DFT results

* Si-site C near the boundary between SiO₂ and polar-face 4H-SiC, C-coordinated site (CN = 4) in 4H-SiC, d = 3.8 Å from interface 2, (0001̄) C face in contact with SiO₂: DFT-r2SCAN (remark: one site in one model; one charge is only metastable; its depth differs with its charge; the same calculation in HSE06 missed its lab check) defect level (+1/0) above EV of 4H-SiC -0.47 eV
* near-interface V_O at the 4H-SiC(0001)/Al₂O₃ interface, Si-face (0001) 4H-SiC/a-Al₂O₃ interface 1, site 5.4 Å into the Al₂O₃, bonded to 3 Al: DFT-r2SCAN (remark: one site in one model; one charge is only metastable; the same calculation in HSE06 missed its lab check) defect level (+1/0) above EV of 4H-SiC -0.53 eV